First-principles data

Se₃TeW₂ (#31) | MACE-MPA-0 (machine-learned potential) (remark: doubtful: it includes the strain energy of another functional's geometry) | energy of formation -0.41 eV/atom
Cu₂KO₄Y (#38) | GGA-PBE (remark: doubtful: it includes the strain energy of another functional's geometry) | energy of formation -1.46 eV/atom